First-principles data

With binary-encounter-Bethe (BEB) theory on Hartree-Fock orbitals with an ωB97M-V threshold, we obtain for gaseous GeCl2(CO) (name: carbonyldichlorogermanium) (remark: not checked against measurements) a total electron-impact ionization cross section at 100 eV of 11.6 Å², a total electron-impact ionization cross section at 200 eV of 9.05 Å², a total electron-impact ionization cross section at 500 eV of 5.25 Å² and a total electron-impact ionization cross section at 1000 eV of 3.16 Å².
Calculations on gaseous CoCl2Br (name: bromodichlorocobalt) with binary-encounter-Bethe (BEB) theory on Hartree-Fock orbitals with an ωB97M-V threshold (remark: not checked against measurements; Hartree-Fock's electronic state may differ from DFT's) yield a total electron-impact ionization cross section at 100 eV of 11.6 Å², a total electron-impact ionization cross section at 200 eV of 9.19 Å², a total electron-impact ionization cross section at 500 eV of 5.47 Å² and a total electron-impact ionization cross section at 1000 eV of 3.35 Å².
Calculations on gaseous MoCl5(SH) (name: pentachloro(sulfanyl)molybdenum) with binary-encounter-Bethe (BEB) theory on Hartree-Fock orbitals with an ωB97M-V threshold (remark: not checked against measurements; Hartree-Fock's electronic state may differ from DFT's) yield a total electron-impact ionization cross section at 100 eV of 21.5 Å², a total electron-impact ionization cross section at 200 eV of 16.8 Å², a total electron-impact ionization cross section at 500 eV of 9.73 Å² and a total electron-impact ionization cross section at 1000 eV of 5.86 Å².
Calculations on gaseous CF3SH (name: trifluoromethanethiol) with binary-encounter-Bethe (BEB) theory on Hartree-Fock orbitals with an ωB97M-V threshold (remark: not checked against measurements) yield a total electron-impact ionization cross section at 100 eV of 7.42 Å², a total electron-impact ionization cross section at 200 eV of 6.52 Å², a total electron-impact ionization cross section at 500 eV of 4.17 Å² and a total electron-impact ionization cross section at 1000 eV of 2.63 Å².
With binary-encounter-Bethe (BEB) theory on Hartree-Fock orbitals with an ωB97M-V threshold, we obtain for gaseous SbOCl (name: chlorooxoantimony) (remark: not checked against measurements) a total electron-impact ionization cross section at 100 eV of 8.18 Å², a total electron-impact ionization cross section at 200 eV of 6.43 Å², a total electron-impact ionization cross section at 500 eV of 3.74 Å² and a total electron-impact ionization cross section at 1000 eV of 2.25 Å².
Calculations on gaseous CF3C≡CH (name: 3,3,3-trifluoropropyne) with binary-encounter-Bethe (BEB) theory on Hartree-Fock orbitals with an ωB97M-V threshold (remark: not checked against measurements) yield a total electron-impact ionization cross section at 100 eV of 7.63 Å², a total electron-impact ionization cross section at 200 eV of 6.79 Å², a total electron-impact ionization cross section at 500 eV of 4.38 Å² and a total electron-impact ionization cross section at 1000 eV of 2.77 Å².
With binary-encounter-Bethe (BEB) theory on Hartree-Fock orbitals with an ωB97M-V threshold, we obtain for gaseous SF (name: sulfur monofluoride) (remark: not checked against measurements) a total electron-impact ionization cross section at 100 eV of 4.07 Å², a total electron-impact ionization cross section at 200 eV of 3.38 Å², a total electron-impact ionization cross section at 500 eV of 2.06 Å² and a total electron-impact ionization cross section at 1000 eV of 1.27 Å².
With binary-encounter-Bethe (BEB) theory on Hartree-Fock orbitals with an ωB97M-V threshold, we obtain for gaseous GeCl3I (name: trichloroiodogermane) (remark: not checked against measurements) a total electron-impact ionization cross section at 100 eV of 15.6 Å², a total electron-impact ionization cross section at 200 eV of 11.8 Å², a total electron-impact ionization cross section at 500 eV of 6.64 Å² and a total electron-impact ionization cross section at 1000 eV of 3.96 Å².
Calculations on gaseous Hf(NCO)4 (name: tetrakis(isocyanato)hafnium) with binary-encounter-Bethe (BEB) theory on Hartree-Fock orbitals with an ωB97M-V threshold (remark: not checked against measurements; Hartree-Fock's electronic state may differ from DFT's) yield a total electron-impact ionization cross section at 100 eV of 18.7 Å², a total electron-impact ionization cross section at 200 eV of 16.2 Å², a total electron-impact ionization cross section at 500 eV of 10.1 Å² and a total electron-impact ionization cross section at 1000 eV of 6.30 Å².
Calculations on gaseous BCl3(NHMe2) (name: trichloro(dimethylamine)boron) with binary-encounter-Bethe (BEB) theory on Hartree-Fock orbitals with an ωB97M-V threshold (remark: not checked against measurements) yield a total electron-impact ionization cross section at 100 eV of 18.0 Å², a total electron-impact ionization cross section at 200 eV of 14.2 Å², a total electron-impact ionization cross section at 500 eV of 8.22 Å² and a total electron-impact ionization cross section at 1000 eV of 4.96 Å².
Calculations on gaseous SnCl3(OSiH3) (name: trichloro(siloxo)tin) with binary-encounter-Bethe (BEB) theory on Hartree-Fock orbitals with an ωB97M-V threshold (remark: not checked against measurements) yield a total electron-impact ionization cross section at 100 eV of 16.1 Å², a total electron-impact ionization cross section at 200 eV of 12.6 Å², a total electron-impact ionization cross section at 500 eV of 7.27 Å² and a total electron-impact ionization cross section at 1000 eV of 4.38 Å².
With binary-encounter-Bethe (BEB) theory on Hartree-Fock orbitals with an ωB97M-V threshold, we obtain for gaseous Si(OMe)3(OtBu) (name: (tert-butoxy)trimethoxysilane) (remark: not checked against measurements) a total electron-impact ionization cross section at 100 eV of 26.0 Å², a total electron-impact ionization cross section at 200 eV of 21.5 Å², a total electron-impact ionization cross section at 500 eV of 12.9 Å² and a total electron-impact ionization cross section at 1000 eV of 7.92 Å².
Calculations on gaseous RuFCl3 (name: trichlorofluororuthenium) with binary-encounter-Bethe (BEB) theory on Hartree-Fock orbitals with an ωB97M-V threshold (remark: not checked against measurements; Hartree-Fock's electronic state may differ from DFT's; a ground state's spin is unsure) yield a total electron-impact ionization cross section at 100 eV of 13.6 Å², a total electron-impact ionization cross section at 200 eV of 11.1 Å², a total electron-impact ionization cross section at 500 eV of 6.70 Å² and a total electron-impact ionization cross section at 1000 eV of 4.11 Å².
With binary-encounter-Bethe (BEB) theory on Hartree-Fock orbitals with an ωB97M-V threshold, we obtain for gaseous GaF3(PMe3) (name: trifluoro(trimethylphosphine)gallium) (remark: not checked against measurements) a total electron-impact ionization cross section at 100 eV of 15.6 Å², a total electron-impact ionization cross section at 200 eV of 13.5 Å², a total electron-impact ionization cross section at 500 eV of 8.54 Å² and a total electron-impact ionization cross section at 1000 eV of 5.38 Å².
Calculations on gaseous IrHF2 (name: difluorohydridoiridium) with binary-encounter-Bethe (BEB) theory on Hartree-Fock orbitals with an ωB97M-V threshold (remark: not checked against measurements; Hartree-Fock's electronic state may differ from DFT's) yield a total electron-impact ionization cross section at 100 eV of 6.97 Å², a total electron-impact ionization cross section at 200 eV of 6.18 Å², a total electron-impact ionization cross section at 500 eV of 3.99 Å² and a total electron-impact ionization cross section at 1000 eV of 2.52 Å².
Calculations on gaseous Mg(O2CH)2 (name: bis(formato)magnesium) with binary-encounter-Bethe (BEB) theory on Hartree-Fock orbitals with an ωB97M-V threshold (remark: not checked against measurements) yield a total electron-impact ionization cross section at 100 eV of 10.3 Å², a total electron-impact ionization cross section at 200 eV of 8.89 Å², a total electron-impact ionization cross section at 500 eV of 5.58 Å² and a total electron-impact ionization cross section at 1000 eV of 3.48 Å².
Calculations on gaseous SiF3(hfac) (name: trifluoro(hexafluoroacetylacetonato)silane) with binary-encounter-Bethe (BEB) theory on Hartree-Fock orbitals with an ωB97M-V threshold (remark: not checked against measurements) yield a total electron-impact ionization cross section at 100 eV of 18.6 Å², a total electron-impact ionization cross section at 200 eV of 17.4 Å², a total electron-impact ionization cross section at 500 eV of 11.6 Å² and a total electron-impact ionization cross section at 1000 eV of 7.44 Å².
With binary-encounter-Bethe (BEB) theory on Hartree-Fock orbitals with an ωB97M-V threshold, we obtain for gaseous GeCl3(NCO) (name: trichloro(isocyanato)germane) (remark: not checked against measurements) a total electron-impact ionization cross section at 100 eV of 14.5 Å², a total electron-impact ionization cross section at 200 eV of 11.6 Å², a total electron-impact ionization cross section at 500 eV of 6.88 Å² and a total electron-impact ionization cross section at 1000 eV of 4.18 Å².
With binary-encounter-Bethe (BEB) theory on Hartree-Fock orbitals with an ωB97M-V threshold, we obtain for gaseous MnO2F (name: fluorodioxomanganese) (remark: not checked against measurements; its ionization threshold is unsure; Hartree-Fock's electronic state may differ from DFT's; a ground state's spin is unsure) a total electron-impact ionization cross section at 100 eV of 5.75 Å², a total electron-impact ionization cross section at 200 eV of 5.43 Å², a total electron-impact ionization cross section at 500 eV of 3.69 Å² and a total electron-impact ionization cross section at 1000 eV of 2.38 Å².
Calculations on gaseous ZnH(CF3) (name: hydrido(trifluoromethyl)zinc) with binary-encounter-Bethe (BEB) theory on Hartree-Fock orbitals with an ωB97M-V threshold (remark: not checked against measurements) yield a total electron-impact ionization cross section at 100 eV of 7.24 Å², a total electron-impact ionization cross section at 200 eV of 6.77 Å², a total electron-impact ionization cross section at 500 eV of 4.66 Å² and a total electron-impact ionization cross section at 1000 eV of 3.05 Å².
With binary-encounter-Bethe (BEB) theory on Hartree-Fock orbitals with an ωB97M-V threshold, we obtain for gaseous In(NCO)3 (name: tris(isocyanato)indium) (remark: not checked against measurements) a total electron-impact ionization cross section at 100 eV of 14.9 Å², a total electron-impact ionization cross section at 200 eV of 13.0 Å², a total electron-impact ionization cross section at 500 eV of 8.28 Å² and a total electron-impact ionization cross section at 1000 eV of 5.20 Å².
With binary-encounter-Bethe (BEB) theory on Hartree-Fock orbitals with an ωB97M-V threshold, we obtain for gaseous NiO(OH) (name: hydroxooxonickel) (remark: not checked against measurements; its ionization threshold is unsure; Hartree-Fock's electronic state may differ from DFT's) a total electron-impact ionization cross section at 100 eV of 5.91 Å², a total electron-impact ionization cross section at 200 eV of 5.41 Å², a total electron-impact ionization cross section at 500 eV of 3.66 Å² and a total electron-impact ionization cross section at 1000 eV of 2.37 Å².
Calculations on gaseous RhF2(OH) (name: difluoro(hydroxo)rhodium) with binary-encounter-Bethe (BEB) theory on Hartree-Fock orbitals with an ωB97M-V threshold (remark: not checked against measurements; Hartree-Fock's electronic state may differ from DFT's) yield a total electron-impact ionization cross section at 100 eV of 7.67 Å², a total electron-impact ionization cross section at 200 eV of 7.02 Å², a total electron-impact ionization cross section at 500 eV of 4.63 Å² and a total electron-impact ionization cross section at 1000 eV of 2.95 Å².
With binary-encounter-Bethe (BEB) theory on Hartree-Fock orbitals with an ωB97M-V threshold, we obtain for gaseous SiF3(SMe) (name: trifluoro(methanethiolato)silane) (remark: not checked against measurements) a total electron-impact ionization cross section at 100 eV of 10.4 Å², a total electron-impact ionization cross section at 200 eV of 8.86 Å², a total electron-impact ionization cross section at 500 eV of 5.51 Å² and a total electron-impact ionization cross section at 1000 eV of 3.43 Å².